- CaSnSe$_2$ (calcium tin selenide) (R-3m): GW (G0W0@r2SCAN) calculated band gap 1.63 eV
- Y$_2$GaSi (yttrium gallium silicide) (Pm): LDA volume 21.4 Å³/atom
- AlGaP2O8 (C2): PET-OMat-S (machine-learned potential) (remark: without LO-TO splitting) top optical phonon 1174 cm-1
- RuPt$_4$ intermetallic (R-3m): r2SCAN (remark: without LO-TO splitting) top optical phonon 217 cm-1
- Ti3Ta2NbC6 (P-3m1): PBEsol (remark: without LO-TO splitting) top optical phonon 723 cm-1
- FeMo5Ge2 (P-4m2): r2SCAN volume 14.7 Å³/atom
- stannite Cu$_2$ZnGeSe$_4$: LDA lowest optical phonon at the zone centre (negative if imaginary) 60.74 cm⁻¹
- ScPt2In (Fm-3m): HSE06 density of states within about 0.2 eV of the Fermi level 0.341 states/eV per atom, mean Fermi velocity 9.512 10⁵ m/s
- ordered Cs$_{0.75}$Rb$_{0.25}$Br$_2$ (Cm): PBEsol bulk modulus 10 GPa
- YCo$_2$P$_2$ (yttrium cobalt phosphide) (I4/mmm): r2SCAN+rVV10 net moment 0.32 μB/atom
- Rh2ZnAl (Fm-3m): PBEsol density of states within about 0.2 eV of the Fermi level 0.273 states/eV per atom, mean Fermi velocity 7.961 10⁵ m/s, Drude plasma energy (mean over directions) 6.051 eV, resistivity times mean free path, ρλ (mean over directions) 11.40 10⁻¹⁶ Ω m²
- LaCuNiGe$_2$ (lanthanum copper nickel germanide) (I-4m2): PET-OMat-S (machine-learned potential) energy of formation -0.62 eV/atom